According to QSGW with the vertex, Al₂BiP [P4̄m2] has a band gap by QSGW with the vertex of 0.97 eV and a least direct gap by QSGW with the vertex of 1.06 eV.

According to RPBE, a Pu₃InN(111) slab [Pm3̄m] (remark: on (111), next to In and Pu) has an energy of N2's fragments side by side in RPBE of -1.92 eV.

At the r2SCAN+rVV10 level, BaBi2F8 [C2/m] shows a theoretical least direct gap of 4.92 eV.

According to r²SCAN, CuAu-type MgIn (face: (1 1 0)) has a surface energy of the lowest termination of (110) of 0.51 J/m² and a work function of the lowest termination of (110) of 4.16 eV.